GaPdPtMg (Pmmm) | MACE-MPA-0 (machine-learned potential) | lowest zone-centre optic mode frequency (negative when imaginary) 85.04 1/cm
Ga₂AgNaTe₄ (I4̄), -2.25% (001) biaxial strain | PBEsol | lowest zone-centre optic mode frequency (negative when imaginary) 17.84 1/cm
GaRu₃Sc₂ (Cmmm) | PET-MAD-S 1.6 (machine-learned potential) | lowest zone-centre optic mode frequency (negative when imaginary) 104.5 1/cm
NiRu₂Y₃ (P4/mmm), +1% (110) biaxial strain | SevenNet-0 (machine-learned potential) | lowest zone-centre optic mode frequency (negative when imaginary) 55.18 1/cm
TaBa₂O₄ (I4/mmm), under an applied pressure of 6 GPa | PBEsol | lowest zone-centre optic mode frequency (negative when imaginary) 98.44 1/cm
AgF₂H (P6₃/mmc) | PET-MAD-S 1.6 (machine-learned potential) | lowest zone-centre optic mode frequency (negative when imaginary) 16.00 1/cm
Ni₂TiZrGe₄ (P4mm) | MACE-MPA-0 (machine-learned potential) | lowest zone-centre optic mode frequency (negative when imaginary) 87.04 1/cm
Hf₃SiC (Cmcm) | MACE-MPA-0 (machine-learned potential) | lowest zone-centre optic mode frequency (negative when imaginary) 83.61 1/cm
Cu2GeSSe2 (Cmc21) | PET-OMat-S (machine-learned potential) | lowest zone-centre optic mode frequency (negative when imaginary) 48.32 1/cm
GaHf₂O (R3m) | HSE06 | lowest zone-centre optic mode frequency (negative when imaginary) 90.26 1/cm
mercuric tungstate (I4₁/a) | HSE06 | lowest zone-centre optic mode frequency (negative when imaginary) 67.16 1/cm
CdInSb (P6₃mc) | r2SCAN | lowest zone-centre optic mode frequency (negative when imaginary) 32.95 1/cm